DFT results

GGA-PBEsol run on strontium gold silicide (SrAuSi₃) in I4mm, (001) biaxial strain, ε = +0.75% finished: lattice strain perpendicular to the (001) planes = -0.681 %
GGA-PBE run on yttrium aluminum gallium nitride (YAlGa₂N₄) in Cm finished: average volume per atom = 10.8 A^3/atom
GGA-PBEsol run on CoGeNiSi in Pmc2₁, under uniaxial strain of +3% in the [100] direction, other dimensions fixed finished: N(E) within ~0.2 eV of EF = 0.356 states/eV per atom, strain-induced change in total energy = 7.301 meV/atom, σ_uniaxial (tensile > 0) = 5.831 GPa
GGA-PBEsol run on cadmium zinc telluride (CdZnTe₂) in P-4m2, -0.5% uniaxial strain parallel to [100] finished: strain-induced change in total energy = 0.151 meV/atom, σ_uniaxial (tensile > 0) = -0.253 GPa